According to MS2, ZrRhAl5 in P4/mmm has a theoretical band gap of 0.0 eV. According to DFT-PBEsol, RbCsHCl in R3m, rhombohedral (remark: without LO-TO splitting) has a highest zone-center phonon of 549 cm-1. According to DFT-PBEsol, CaSrBa2S4 in P2/m, monoclinic (+1.5% uniaxial strain along [100]) has a theoretical band gap of 2.0 eV. According to DFT-r2SCAN, Cu2RuCa in R3m, rhombohedral has a lowest optical phonon at the zone centre (negative if imaginary) of 83.56 cm⁻¹. According to M06-SX, Al6CuAg in P4/mmm, tetragonal has a density of states within about 0.2 eV of the Fermi level of 0.260 states/eV per atom. According to DFT-r2SCAN, GaPt2Zn in I4/mmm, tetragonal has a volume of 14 Å³/atom. At the DFT (LDA) level, Zn2SeTe in I-42d, tetragonal shows a volume of 24 Å³/atom. According to DFT-PBEsol, Ag3Ti in P6_3/mmc, hexagonal (-1% biaxial strain in the (0001) plane) (remark: without LO-TO splitting) has a highest zone-center phonon of 209 cm-1. In experiments on unstrained CdSiP2 (I-42d), the smallest direct gap is 2.71 eV (300 K, reflectance spectra). According to DFT-HSE06, CdSiP2 in Pna21 (on the lattice of ZnSiP2) has a theoretical smallest direct gap of 2.573 eV. At the MACE-MPA-0 (machine-learned potential) level, LaBaTe2 in R-3m, rhombohedral shows a lowest optical phonon at the zone centre (negative if imaginary) of 78.58 cm⁻¹. At the r²SCAN-L level, SrCaI4 in P2/m (+2% biaxial strain in the (100) plane, other dimensions held) shows a theoretical smallest direct gap of 4.007 eV. At the DFT-HSE06 level, SnCdK2S3Se in Cm, monoclinic shows a formation energy of -0.9 eV/atom. According to MACE-MPA-0 (machine-learned potential), AlMg2CuTe4 in I-42m, tetragonal has a volume of 31 Å³/atom. At the DFT-PBEsol level, Ta4MoC4 in I4/m shows a lowest optical phonon at the zone centre (negative if imaginary) of 145.7 cm⁻¹. According to DFT-PBEsol, SnIrSc in F-43m, cubic has a lowest optical phonon at the zone centre (negative if imaginary) of 135.9 cm⁻¹, an electron-phonon coupling constant λ of 1.301 and an electrons' mean free path at 300 K of 2.145 nm. According to vdW-DF-cx, Al3InP3Sb in R3m, rhombohedral (remark: doubtful: it includes the strain energy of another functional's geometry) has a formation energy of -0.3 eV/atom.